Simulation summary

At the HSE06-D3//r2SCAN+rVV10 level, AlMe2(OiPr) adsorbed on hydroxylated monoclinic HfO2(001), with 7.6 bridging OH per nm² (coverage 0.95 per nm², intact) (remark: not checked against measurements; counts from the monomer, though the vapour can be largely dimers) shows an energy of adsorption, negative when adsorption is favorable of -2.93 eV. According to transition-state theory on ωB97M-V//r2SCAN+rVV10, the reaction O-Mn(iPr-amd)* + H2 → O-MnH* + HiPr-amd (co-reactant's ligand exchange; following O-H* + Mn(iPr-amd)2 → O-Mn(iPr-amd)* + HiPr-amd; the grafted Mn is bonded to one O and one OH of the surface; iPr-amd = N,N'-diisopropylacetamidinato) on OH-terminated α-cristobalite SiO2(101), 4.9 single SiOH/nm² (A = 1.63 nm² per surface cell) (remark: r2SCAN+rVV10 missed its lab check on barriers; a lower path may exist; the products lie above the transition state) has a log10 of the reaction rate per free site in s⁻¹ from the gas at 1 Torr and 100 °C of -11.5, a log10 of the reaction rate per free site in s⁻¹ from the gas at 1 Torr and 200 °C of -8.3, a log10 of the reaction rate per free site in s⁻¹ from the gas at 1 Torr and 300 °C of -6.2 and a log10 of the reaction rate per free site in s⁻¹ from the gas at 1 Torr and 400 °C of -4.7.